Relaxed structures from a DFT study of these cases:
- Mg on Ga's site with added H near the interface of Al2O3 on GaN(0001)
- Mg on Ga's site near the interface of Al2O3 on GaN(0001)

They can include metastable forms and reference structures, such as a clean host or a free molecule. Learned potentials proposed many of the starting structures, and made any amorphous part.

A periodic cell (Al52Ga74H5MgN75O79), relaxed in r2SCAN:
286
Lattice="11.4785 0 0 -0.4415 11.47 0 -0.3313 -0.3754 23.6772" pbc="T T T"
N 7.858 5.494 0.032
N 0.791 10.084 0.03
N 8.737 2.455 0.102
N 2.526 4.001 0.069
N 10.95 4.782 0.11
N 6.959 8.551 0.144
N 6.537 0.17 0.223
N 0.334 1.685 0.18
N 4.749 6.261 0.163
N 1.683 7.059 0.245
N 3.904 9.363 0.183
N 10.042 7.83 0.288
N 9.152 10.888 0.277
Ga 5.158 1.481 0.667
Ga 2.157 2.191 0.692
Ga 7.352 3.735 0.668
Ga 4.31 4.464 0.744
Ga 2.543 10.624 0.737
Ga 8.296 0.731 0.842
Ga 10.472 3.006 0.758
Ga 1.222 5.235 0.785
Ga 9.574 5.997 0.789
Ga 6.555 6.747 0.767
Ga 3.483 7.57 0.806
Ga 0.341 8.354 0.826
Ga 5.667 9.826 0.82
Ga 10.964 11.335 0.789
Ga 8.679 9.083 0.874
N 5.183 1.439 2.656
N 2.111 2.197 2.66
N 10.499 2.97 2.709
N 7.393 3.726 2.667
N 4.307 4.486 2.706
N 1.227 5.251 2.725
N 9.609 6.006 2.738
N 6.531 6.785 2.727
N 3.443 7.558 2.741
N 2.538 10.618 2.701
N 10.951 11.373 2.729
N 8.282 0.692 2.767
N 0.353 8.324 2.764
N 8.715 9.092 2.793
N 5.646 9.853 2.755
Ga 3.43 0.932 3.335
Ga 0.352 1.698 3.348
Ga 5.639 3.211 3.327
Ga 6.504 0.183 3.363
Ga 8.725 2.482 3.362
Ga 2.55 3.967 3.35
Ga 10.941 4.745 3.374
Ga 7.838 5.494 3.353
Ga 4.764 6.268 3.351
Ga 1.683 7.027 3.36
Ga 10.043 7.797 3.354
Ga 6.952 8.568 3.4
Ga 3.867 9.353 3.364
Ga 0.793 10.115 3.394
Ga 9.174 10.885 3.385
N 6.511 0.177 5.311
N 3.42 0.929 5.29
N 0.346 1.696 5.299
N 8.738 2.468 5.318
N 5.644 3.218 5.288
N 2.545 3.97 5.31
N 10.943 4.749 5.33
N 7.85 5.512 5.307
N 4.763 6.282 5.306
N 1.678 7.012 5.305
N 10.034 7.796 5.306
N 6.964 8.586 5.343
N 3.864 9.345 5.312
N 0.772 10.092 5.344
N 9.172 10.881 5.326
Ga 0.324 8.271 5.849
Ga 5.18 1.442 5.945
Ga 7.405 3.734 5.946
Ga 4.317 4.492 5.922
Ga 6.534 6.793 5.944
Ga 3.436 7.558 5.942
Ga 11.372 -0.075 5.994
Ga 8.28 0.68 5.958
Ga 2.101 2.188 5.968
Ga 10.507 2.961 5.971
Ga 1.231 5.239 5.974
Ga 9.609 6.017 5.956
Ga 8.741 9.1 5.961
Ga 5.628 9.866 5.958
Ga 2.546 10.623 5.98
H 1.175 8.905 7.74
N 0.427 8.209 7.843
N 11.307 0.007 7.905
N 8.261 0.686 7.909
N 5.174 1.461 7.891
N 2.095 2.183 7.931
N 10.5 2.994 7.931
N 7.422 3.758 7.896
N 4.319 4.51 7.867
N 1.23 5.213 7.949
N 9.639 6.066 7.911
N 6.558 6.819 7.889
N 3.435 7.562 7.897
N 8.786 9.112 7.916
N 5.643 9.874 7.906
N 2.562 10.615 7.903
Ga 8.731 2.46 8.535
Ga 5.645 3.238 8.501
Ga 2.588 3.943 8.544
Ga 4.789 6.296 8.484
Ga 6.992 8.622 8.512
Ga 3.864 9.369 8.544
Ga 6.498 0.204 8.552
Ga 3.431 0.91 8.574
Ga 0.319 1.708 8.614
Ga 10.907 4.763 8.581
Ga 7.863 5.541 8.553
Ga 1.737 6.949 8.6
Ga 10.063 7.828 8.596
Ga 9.177 10.922 8.577
Mg 0.746 10.341 8.786
N 5.641 3.254 10.426
N 4.795 6.318 10.408
N 7.007 8.666 10.445
N 6.488 0.248 10.5
N 3.4 0.912 10.542
N 8.743 2.456 10.474
N 2.61 3.965 10.507
N 7.831 5.538 10.514
N 10.097 7.766 10.534
N 3.862 9.372 10.49
N 9.223 10.898 10.534
N 0.347 1.637 10.629
N 10.884 4.747 10.555
N 1.708 7.013 10.566
N 0.806 10.013 10.74
Ga 7.4 3.723 11.048
Ga 1.233 5.2 11.017
Ga 10.477 2.928 11.142
Ga 4.386 4.554 11.067
Ga 6.526 6.871 11.067
Ga 3.505 7.584 11.088
Ga 8.788 9.121 11.096
Ga 5.643 9.92 11.056
Ga 8.278 0.675 11.176
Ga 5.147 1.519 11.164
Ga 2.126 2.201 11.209
Ga 9.549 6.026 11.272
Ga 0.363 8.242 11.289
Ga 2.545 10.602 11.257
Ga -0.514 11.276 11.367
H 8.301 0.636 12.711
O 1.104 5.029 12.846
O 6.602 7.383 12.832
O 4.806 1.94 12.938
O 7.324 3.38 12.874
O 4.776 4.778 12.91
O 3.893 7.502 12.891
O 9.092 8.971 12.925
O 5.358 9.986 12.876
O 1.835 2.453 13.053
O 10.394 3.003 13.081
O 9.049 6.138 13.13
O 2.578 10.851 13.14
O 0.229 7.855 13.19
O -0.285 10.764 13.177
Al 5.608 3.312 13.739
Al 8.158 7.679 13.665
Al 0.505 3.591 13.794
Al 5.312 8.37 13.806
Al 8.727 2.899 13.887
Al 4.032 6.059 13.92
Al 4.199 10.877 13.939
Al 0.841 6.378 13.952
Al 10.576 9.218 14.095
Al 1.143 11.16 14.347
Al 2.833 2.417 14.543
O 8.653 1.327 14.757
O -0.292 5.235 14.831
O 2.434 6.198 14.764
Al 9.342 5.734 14.912
O 6.975 8.617 14.856
O 5.524 0.475 15.015
O 4.118 3.61 14.996
O 4.275 9.41 14.976
O 5.093 6.847 15.06
O 9.646 7.624 15.108
O 0.425 0.796 15.222
O 6.65 2.978 15.224
O 8.977 4.015 15.185
O 9.44 10.245 15.249
O 3.025 0.777 15.26
O 0.72 9.633 15.252
Al 10.15 0.505 15.379
O 1.35 3.166 15.367
Al 7.018 1.175 15.592
O 7.536 5.941 15.654
Al 7.953 9.641 15.956
Al 6.505 7.314 16.128
Al 7.46 4.222 16.288
Al 4.487 0.851 16.503
Al 2.426 6.5 16.509
Al -0.152 5.073 16.634
O 7.234 11.091 16.564
Al 0.62 1.99 16.654
Al 4.341 3.971 16.728
Al 4.078 9.163 16.665
O 10.312 1.459 16.85
O 0.746 6.516 16.888
O 2.595 8.222 16.852
Al 0.979 9.094 16.901
O 9.735 5.827 16.97
Al 9.619 7.611 17.022
O 7.967 8.268 17.092
O 6.139 1.45 17.208
O 3.808 2.381 17.29
O 5.919 4.531 17.367
O 3.225 5.22 17.418
O 5.33 8.053 17.35
O 10.768 8.899 17.444
O 0.003 3.571 17.519
O 3.975 10.758 17.46
O 8.494 3.826 17.776
Al 9.534 2.458 18.039
Al 7.129 0.371 18.081
O 1.499 1.412 18.144
O 1.556 9.859 18.481
Al 9.057 5.365 18.701
O 8.476 1.186 18.768
Al 3.292 2.325 18.977
O 9.693 7.226 19.013
Al 5.069 7.677 19.064
Al 10.263 9.302 19.123
Al 1.525 -0.018 19.214
Al 5.889 4.639 19.197
O 5.897 10.795 19.255
O -0.637 11.021 19.31
Al 0.306 3.466 19.387
O 2.132 3.685 19.359
Al 2.923 5.325 19.375
O 4.644 6.012 19.423
O 3.744 8.812 19.425
O 8.674 10.123 19.353
Al 4.083 10.653 19.36
O 10.547 2.201 19.505
O 10.698 4.959 19.465
O 1.667 6.646 19.457
O 3.392 0.604 19.601
Al 9.853 0.5 19.678
O 4.806 3.273 19.671
O 7.529 5.213 19.705
Al 1.941 8.448 19.653
Al -0.199 6.669 19.822
O 6.497 8.093 19.936
Al 7.106 9.688 19.864
O 0.112 8.506 20.083
O 1.575 -0.28 21.139
O 6.726 2.08 21.338
O 0.531 3.614 21.31
O 3.037 5.141 21.303
O 3.974 10.621 21.324
O 9.318 0.628 21.411
O 3.4 2.285 21.545
O 5.801 4.77 21.529
O 2.037 8.649 21.472
Al 5.236 2.938 21.55
O 8.954 3.855 21.574
Al 7.597 5.13 21.647
O 10.786 6.321 21.563
O 7.233 9.759 21.634
Al 3.162 0.456 21.674
O 8.019 6.919 21.724
O 4.826 7.641 21.74
O 10.018 9.262 21.735
Al 0.471 9.589 21.762
Al 8.341 2.131 21.892
Al 2.231 3.642 21.858
Al 10.602 4.517 21.903
Al 6.628 8.067 21.884
Al 4.475 5.894 21.979
Al 3.663 9.002 22.008
Al 9.625 7.526 22.14
Al 8.757 10.477 22.138
H -0.018 1.289 22.836
H 6.24 -0.235 22.879
H 1.347 6.712 22.901
N 3.091 0.508 23.645
N 5.258 2.862 23.643

A periodic cell (Al52Ga74H5MgN75O79), relaxed in r2SCAN:
286
Lattice="11.4785 0 0 -0.4415 11.47 0 -0.3313 -0.3754 23.6772" pbc="T T T"
N 7.864 5.496 0.035
N 0.797 10.086 0.031
N 8.743 2.457 0.103
N 2.53 4.005 0.075
N 10.957 4.785 0.115
N 6.966 8.551 0.143
N 6.543 0.171 0.222
N 0.34 1.685 0.185
N 4.753 6.263 0.163
N 1.689 7.059 0.241
N 3.911 9.363 0.182
N 10.048 7.83 0.285
N 9.158 10.887 0.282
Ga 5.165 1.483 0.666
Ga 2.164 2.194 0.691
Ga 7.358 3.737 0.669
Ga 4.316 4.468 0.747
Ga 2.551 10.626 0.733
Ga 8.302 0.733 0.842
Ga 10.477 3.01 0.759
Ga 1.227 5.241 0.794
Ga 9.579 6.001 0.796
Ga 6.559 6.748 0.767
Ga 3.486 7.571 0.81
Ga 0.347 8.351 0.821
Ga 5.675 9.827 0.819
Ga 10.971 11.334 0.791
Ga 8.686 9.078 0.875
N 5.193 1.442 2.655
N 2.121 2.204 2.659
N 10.505 2.974 2.712
N 7.402 3.727 2.67
N 4.313 4.489 2.709
N 1.233 5.26 2.735
N 9.617 6.011 2.745
N 6.535 6.785 2.727
N 3.443 7.56 2.744
N 2.552 10.622 2.696
N 10.962 11.37 2.739
N 8.29 0.694 2.769
N 0.36 8.322 2.755
N 8.725 9.084 2.796
N 5.657 9.854 2.754
Ga 3.439 0.938 3.331
Ga 0.364 1.706 3.333
Ga 5.646 3.215 3.328
Ga 6.51 0.184 3.361
Ga 8.733 2.484 3.366
Ga 2.555 3.976 3.355
Ga 10.948 4.751 3.381
Ga 7.845 5.497 3.356
Ga 4.767 6.272 3.354
Ga 1.681 7.038 3.386
Ga 10.063 7.799 3.38
Ga 6.96 8.565 3.4
Ga 3.878 9.353 3.362
Ga 0.815 10.097 3.379
Ga 9.174 10.877 3.372
N 6.521 0.177 5.312
N 3.433 0.942 5.284
N 0.36 1.696 5.295
N 8.751 2.463 5.328
N 5.652 3.223 5.289
N 2.547 3.98 5.315
N 10.95 4.748 5.337
N 7.853 5.51 5.308
N 4.763 6.288 5.306
N 1.674 7.031 5.327
N 10.061 7.8 5.324
N 6.972 8.582 5.343
N 3.879 9.349 5.307
N 0.815 10.078 5.33
N 9.185 10.87 5.324
Ga -0.497 11.356 5.84
Ga 5.191 1.449 5.946
Ga 4.322 4.499 5.923
Ga 6.533 6.788 5.947
Ga 3.435 7.567 5.949
Ga 8.286 0.672 5.952
Ga 2.118 2.199 5.967
Ga 10.521 2.969 5.971
Ga 7.413 3.733 5.952
Ga 1.235 5.258 5.991
Ga 9.612 6.021 5.964
Ga 0.345 8.289 5.995
Ga 8.75 9.079 5.966
Ga 5.638 9.862 5.959
Ga 2.578 10.633 5.978
H 10.537 0.77 7.536
N 11.23 0.082 7.849
N 8.294 0.662 7.918
N 5.192 1.468 7.89
N 2.126 2.212 7.934
N 10.53 2.952 7.948
N 7.423 3.733 7.902
N 4.324 4.517 7.867
N 9.593 6.005 7.913
N 6.537 6.802 7.891
N 3.421 7.58 7.897
N 0.313 8.26 7.909
N 8.756 9.061 7.92
N 5.64 9.875 7.905
N 2.582 10.67 7.888
N 1.225 5.251 7.961
Ga 6.499 0.202 8.549
Ga 5.643 3.241 8.506
Ga 2.591 3.995 8.549
Ga 4.761 6.31 8.488
Ga 6.962 8.596 8.516
Ga 3.844 9.384 8.531
Ga 3.448 0.924 8.583
Ga 8.736 2.455 8.557
Ga 10.906 4.762 8.578
Ga 7.839 5.522 8.561
Ga 1.658 7.073 8.567
Ga 10.078 7.764 8.586
Mg 0.763 10.111 8.593
Ga 9.09 10.804 8.644
Ga 0.427 1.778 8.71
N 5.636 3.259 10.432
N 4.78 6.325 10.411
N 6.989 8.664 10.448
N 6.491 0.248 10.497
N 3.403 0.93 10.545
N 8.743 2.45 10.49
N 2.604 3.979 10.512
N 7.815 5.533 10.524
N 10.068 7.748 10.546
N 3.848 9.383 10.479
N 10.876 4.744 10.555
N 1.693 7.035 10.559
N 0.79 10.027 10.643
N 9.213 10.88 10.554
N 0.359 1.647 10.661
Ga 1.226 5.226 11.004
Ga 7.393 3.723 11.058
Ga 4.382 4.563 11.072
Ga 6.51 6.868 11.074
Ga 3.484 7.594 11.082
Ga 8.772 9.091 11.112
Ga 5.625 9.921 11.054
Ga 8.27 0.671 11.193
Ga 5.152 1.521 11.166
Ga 2.15 2.221 11.239
Ga 10.473 2.938 11.161
Ga 2.518 10.611 11.217
Ga 9.536 6.022 11.28
Ga 0.344 8.259 11.258
Ga -0.5 11.26 11.334
H 8.299 0.614 12.724
O 1.093 5.042 12.837
O 6.59 7.385 12.838
O 4.818 1.932 12.94
O 7.321 3.38 12.882
O 4.769 4.779 12.918
O 3.884 7.508 12.886
O 9.073 8.969 12.939
O 5.347 9.994 12.874
O 1.839 2.474 13.072
O 10.392 3.01 13.091
O 9.035 6.131 13.14
O -0.281 10.75 13.147
O 2.561 10.861 13.114
O 0.219 7.869 13.18
Al 5.602 3.311 13.745
Al 8.145 7.673 13.674
Al 0.5 3.612 13.803
Al 5.299 8.38 13.805
Al 8.723 2.905 13.897
Al 4.023 6.069 13.917
Al 0.833 6.393 13.939
Al 4.181 10.891 13.929
Al 10.571 9.215 14.084
Al 1.135 11.162 14.326
Al 2.818 2.425 14.57
O 8.649 1.329 14.756
O -0.293 5.24 14.828
O 2.423 6.204 14.763
Al 9.338 5.736 14.919
O 6.965 8.62 14.861
O 5.521 0.473 15.017
O 4.115 3.607 15.003
O 4.254 9.419 14.97
O 5.081 6.854 15.062
O 9.644 7.622 15.112
O 0.415 0.805 15.197
O 6.649 2.98 15.229
O 8.98 4.016 15.197
O 0.717 9.646 15.248
O 9.439 10.243 15.242
O 3.021 0.774 15.255
Al 10.142 0.501 15.375
O 1.336 3.175 15.385
Al 7.014 1.174 15.594
O 7.528 5.941 15.655
Al 7.952 9.64 15.957
Al 6.497 7.315 16.128
Al 7.46 4.222 16.296
Al 4.486 0.848 16.504
Al 2.417 6.494 16.512
Al -0.161 5.054 16.631
O 7.239 11.094 16.564
Al 0.609 1.976 16.652
Al 4.346 3.972 16.732
Al 4.067 9.161 16.659
O 10.311 1.43 16.858
O 0.747 6.478 16.917
O 2.581 8.221 16.851
Al 0.98 9.12 16.9
O 9.73 5.824 16.969
Al 9.621 7.61 17.025
O 7.967 8.269 17.093
O 6.137 1.447 17.21
O 3.808 2.38 17.288
O 5.323 8.056 17.349
O 5.923 4.532 17.374
O 3.233 5.223 17.419
O 10.774 8.898 17.443
O -0.038 3.548 17.522
O 3.971 10.755 17.459
O 8.496 3.821 17.782
Al 9.554 2.463 18.038
Al 7.136 0.376 18.083
O 1.498 1.404 18.135
O 1.559 9.867 18.483
Al 9.059 5.363 18.702
O 8.481 1.193 18.77
Al 3.296 2.328 18.977
O 9.697 7.226 19.012
Al 5.07 7.68 19.064
Al 10.264 9.301 19.123
Al 1.525 -0.015 19.217
Al 5.892 4.643 19.203
O 2.129 3.685 19.349
O 5.899 10.798 19.254
O -0.635 11.019 19.316
Al 0.304 3.465 19.394
Al 2.925 5.326 19.374
O 4.647 6.015 19.427
O 3.745 8.814 19.427
O 8.675 10.124 19.351
Al 4.085 10.656 19.357
O 10.554 2.196 19.516
O 10.702 4.959 19.465
O 1.674 6.647 19.465
O 3.393 0.609 19.602
Al 9.854 0.499 19.679
O 4.806 3.276 19.672
O 7.533 5.213 19.709
Al 1.943 8.45 19.653
Al -0.193 6.668 19.817
O 6.498 8.096 19.935
Al 7.107 9.691 19.864
O 0.115 8.507 20.082
O 1.578 -0.275 21.141
O 6.73 2.084 21.34
O 0.536 3.618 21.314
O 3.042 5.138 21.302
O 3.978 10.624 21.323
O 9.319 0.626 21.414
O 3.403 2.289 21.548
O 5.806 4.771 21.53
O 2.04 8.654 21.472
Al 5.239 2.94 21.553
O 8.961 3.857 21.578
Al 7.603 5.131 21.649
O 10.791 6.322 21.56
O 7.237 9.759 21.634
Al 3.166 0.459 21.673
O 8.023 6.92 21.723
O 4.83 7.642 21.74
O 10.022 9.263 21.736
Al 0.474 9.593 21.762
Al 8.346 2.132 21.892
Al 2.235 3.645 21.865
Al 10.607 4.52 21.908
Al 6.632 8.068 21.883
Al 4.478 5.896 21.978
Al 3.667 9.005 22.006
Al 9.63 7.525 22.137
Al 8.761 10.476 22.141
H -0.014 1.287 22.841
H 6.247 -0.233 22.878
H 1.355 6.708 22.898
N 3.097 0.511 23.645
N 5.263 2.865 23.645

A periodic cell (Al52Ga74H5MgN75O79), relaxed in r2SCAN:
286
Lattice="11.4785 0 0 -0.4415 11.47 0 -0.3313 -0.3754 23.6772" pbc="T T T"
N 7.863 5.501 0.034
N 0.794 10.091 0.033
N 8.741 2.46 0.107
N 2.525 4.008 0.077
N 10.954 4.789 0.123
N 6.964 8.557 0.147
N 6.54 0.175 0.226
N 0.337 1.689 0.188
N 4.748 6.268 0.166
N 1.684 7.065 0.249
N 3.905 9.368 0.188
N 10.047 7.836 0.29
N 9.157 10.891 0.283
Ga 5.16 1.486 0.671
Ga 2.158 2.196 0.702
Ga 7.356 3.741 0.672
Ga 4.312 4.471 0.75
Ga 2.544 10.63 0.747
Ga 8.301 0.734 0.85
Ga 10.476 3.01 0.769
Ga 1.225 5.246 0.802
Ga 9.577 6.007 0.804
Ga 6.556 6.753 0.771
Ga 3.481 7.575 0.82
Ga 0.344 8.361 0.837
Ga 5.67 9.831 0.826
Ga 10.968 11.338 0.801
Ga 8.685 9.085 0.886
N 5.186 1.444 2.657
N 2.113 2.204 2.668
N 10.504 2.974 2.717
N 7.397 3.731 2.668
N 4.308 4.492 2.708
N 1.229 5.266 2.741
N 6.532 6.789 2.727
N 2.539 10.623 2.708
N 10.957 11.375 2.74
N 8.289 0.694 2.774
N 9.614 6.018 2.75
N 3.438 7.564 2.753
N 0.357 8.335 2.768
N 8.725 9.092 2.805
N 5.65 9.857 2.759
Ga 3.432 0.937 3.342
Ga 5.641 3.217 3.328
Ga 6.508 0.187 3.364
Ga 0.355 1.698 3.359
Ga 8.728 2.487 3.367
Ga 2.55 3.977 3.357
Ga 10.944 4.751 3.384
Ga 7.841 5.501 3.357
Ga 4.763 6.275 3.355
Ga 1.673 7.047 3.397
Ga 10.063 7.806 3.393
Ga 6.958 8.57 3.403
Ga 3.869 9.359 3.373
Ga 0.797 10.114 3.42
Ga 9.182 10.886 3.399
N 6.517 0.181 5.311
N 3.426 0.936 5.296
N 0.348 1.695 5.312
N 8.741 2.47 5.322
N 5.645 3.224 5.287
N 2.543 3.981 5.314
N 10.944 4.75 5.336
N 7.849 5.514 5.306
N 4.762 6.287 5.307
N 1.667 7.039 5.341
N 10.065 7.806 5.338
N 6.969 8.584 5.343
N 3.87 9.353 5.319
N 9.183 10.881 5.341
N 0.785 10.105 5.362
Ga 5.186 1.447 5.942
Ga 7.407 3.736 5.945
Ga 4.316 4.497 5.92
Ga 6.532 6.793 5.945
Ga 3.434 7.566 5.946
Ga 11.388 -0.08 6.015
Ga 8.287 0.68 5.956
Ga 2.105 2.196 5.967
Ga 10.51 2.963 5.973
Ga 1.228 5.256 5.983
Ga 9.611 6.023 5.959
Ga 0.347 8.315 6.019
Ga 8.75 9.091 5.968
Ga 5.637 9.867 5.953
Ga 2.552 10.629 5.999
N 11.353 -0.046 7.945
N 8.274 0.675 7.909
N 5.185 1.464 7.888
N 2.099 2.193 7.931
N 10.51 2.97 7.936
N 7.413 3.738 7.895
N 4.316 4.508 7.867
N 9.593 6.008 7.909
N 6.543 6.809 7.891
N 3.433 7.566 7.898
N 0.336 8.242 7.95
N 8.77 9.088 7.921
N 5.656 9.873 7.901
N 2.602 10.642 7.922
N 1.226 5.232 7.956
Ga 6.504 0.201 8.538
Ga 8.735 2.451 8.526
Ga 5.639 3.236 8.493
Ga 2.578 3.962 8.532
Ga 7.839 5.52 8.547
Ga 4.77 6.296 8.479
Ga 1.676 7.037 8.547
Ga 6.991 8.61 8.503
Ga 3.878 9.365 8.513
Ga 9.189 10.892 8.548
Ga 3.435 0.923 8.556
Ga 0.336 1.675 8.597
Ga 10.904 4.755 8.563
Ga 10.071 7.773 8.557
Mg 0.789 10.087 8.646
N 5.634 3.254 10.424
N 4.786 6.313 10.407
N 7.005 8.654 10.441
N 6.48 0.244 10.495
N 3.409 0.933 10.53
N 8.737 2.451 10.472
N 2.611 3.954 10.502
N 7.808 5.523 10.515
N 10.05 7.729 10.529
N 3.885 9.355 10.47
N 9.194 10.883 10.517
N 0.343 1.655 10.624
N 10.877 4.748 10.55
N 1.717 6.989 10.551
N 0.827 9.978 10.872
Ga 7.389 3.715 11.044
Ga 1.235 5.181 10.996
Ga 5.662 9.911 11.049
Ga 10.463 2.946 11.131
Ga 4.381 4.553 11.063
Ga 6.513 6.863 11.063
Ga 3.498 7.575 11.08
Ga 8.78 9.101 11.085
Ga 8.258 0.677 11.168
Ga 5.158 1.53 11.16
Ga 2.13 2.204 11.208
Ga 0.311 8.08 11.242
Ga 2.672 10.636 11.208
Ga 11.304 -0.094 11.309
Ga 9.517 6 11.27
H 0.754 10.038 11.916
H 8.319 0.618 12.702
O 1.1 5.019 12.834
O 6.59 7.386 12.828
O 4.804 1.932 12.938
O 7.316 3.371 12.871
O 4.769 4.776 12.911
O 3.885 7.509 12.885
O 9.089 8.969 12.919
O 5.35 9.995 12.868
O 1.832 2.442 13.05
O 10.388 2.999 13.076
O 9.036 6.135 13.135
O -0.252 10.747 13.11
O 2.581 10.85 13.104
O 0.228 7.841 13.168
Al 5.603 3.31 13.739
Al 8.146 7.678 13.656
Al 0.5 3.586 13.789
Al 5.304 8.378 13.8
Al 8.722 2.905 13.883
Al 4.031 6.066 13.912
Al 0.841 6.365 13.943
Al 4.196 10.891 13.935
Al 10.563 9.202 14.094
Al 1.147 11.177 14.345
Al 2.832 2.417 14.539
O 8.643 1.334 14.751
O -0.293 5.231 14.826
O 2.433 6.194 14.757
O 6.971 8.624 14.848
Al 9.339 5.738 14.916
O 5.52 0.482 15.019
O 4.116 3.601 14.997
O 4.268 9.422 14.97
O 5.087 6.857 15.056
O 9.655 7.635 15.101
O 0.402 0.8 15.188
O 3.017 0.764 15.241
O 6.645 2.984 15.226
O 8.972 4.019 15.182
O 0.711 9.641 15.23
O 9.436 10.254 15.222
Al 10.13 0.512 15.383
O 1.349 3.158 15.36
Al 7.014 1.184 15.595
O 7.531 5.947 15.65
Al 7.953 9.646 15.946
Al 6.502 7.321 16.124
Al 7.457 4.228 16.288
Al 4.488 0.852 16.51
Al 2.424 6.503 16.503
Al 0.614 1.988 16.645
Al -0.156 5.075 16.632
O 7.246 11.101 16.559
Al 4.341 3.971 16.727
Al 4.075 9.166 16.661
O 10.309 1.457 16.849
O 2.589 8.228 16.832
O 0.744 6.518 16.88
Al 0.976 9.104 16.89
O 9.73 5.833 16.955
Al 9.621 7.618 17.025
O 7.968 8.275 17.08
O 6.141 1.45 17.211
O 3.807 2.38 17.289
O 5.328 8.059 17.346
O 5.919 4.533 17.368
O 3.225 5.224 17.41
O 10.765 8.914 17.433
O -0.005 3.567 17.51
O 3.973 10.76 17.458
O 8.497 3.831 17.773
Al 9.542 2.467 18.04
Al 7.138 0.374 18.083
O 1.494 1.396 18.117
O 1.553 9.862 18.471
Al 9.057 5.371 18.697
O 8.482 1.195 18.768
Al 3.309 2.333 18.986
O 9.694 7.232 18.997
Al 5.069 7.684 19.063
Al 10.265 9.312 19.119
Al 1.527 -0.014 19.206
Al 5.891 4.647 19.201
O 2.133 3.685 19.347
O 8.673 10.129 19.343
O 5.899 10.799 19.252
O -0.636 11.027 19.312
Al 0.307 3.478 19.387
O 10.705 4.971 19.441
Al 2.924 5.329 19.375
O 4.644 6.018 19.416
O 3.741 8.817 19.415
Al 4.085 10.657 19.362
O 10.555 2.208 19.505
O 1.669 6.65 19.451
O 3.391 0.61 19.594
Al 9.856 0.507 19.682
O 4.811 3.278 19.671
O 7.534 5.218 19.704
Al 1.939 8.453 19.651
Al -0.199 6.674 19.818
O 6.497 8.1 19.934
Al 7.109 9.693 19.867
O 0.111 8.509 20.076
O 1.578 -0.276 21.135
O 6.732 2.092 21.338
O 0.533 3.633 21.307
O 3.042 5.143 21.3
O 3.972 10.625 21.321
O 9.32 0.632 21.413
O 3.399 2.291 21.541
O 5.804 4.78 21.527
O 2.037 8.655 21.469
Al 5.241 2.945 21.56
O 8.962 3.862 21.577
O 10.781 6.323 21.555
O 7.239 9.764 21.634
Al 3.161 0.461 21.68
Al 7.602 5.137 21.653
O 8.021 6.927 21.723
O 4.826 7.648 21.738
O 10.022 9.267 21.733
Al 0.473 9.597 21.767
Al 8.346 2.137 21.899
Al 2.232 3.65 21.868
Al 10.605 4.524 21.923
Al 6.63 8.074 21.889
Al 4.475 5.902 21.985
Al 3.661 9.008 22.015
Al 9.627 7.531 22.144
Al 8.762 10.482 22.146
H -0.017 1.29 22.844
H 6.246 -0.23 22.883
H 1.349 6.717 22.906
N 3.092 0.514 23.648
N 5.26 2.869 23.642
